Computed values

rev-vdW-DF2 gives Br-precovered Mo(110) (5.3 Br per nm²) with adsorbed CH2CH2OH (periodic surface cell of 1.12 square nanometres) (remark: the layer rearranges into a higher form than its reference, and a lower one may exist) a shortest bond from adsorbate C to surface Mo of 2.36 Å, a shortest bond from adsorbate H to surface Mo of 2.09 Å, a shortest bond from adsorbate O to surface Mo of 2.20 Å, a longest C-H bond length within the adsorbate of 1.14 Å, a C-C bond length within the adsorbate of 1.51 Å and a C-O bond length within the adsorbate of 1.46 Å.

rev-vdW-DF2 predicts that aniline adsorbed on bare β-Mo2N(001) (0.69 intact molecules per nm²) (remark: the surface is metastable, as it has a lower form) has a shortest bond from adsorbate C to surface Mo of 2.26 Å.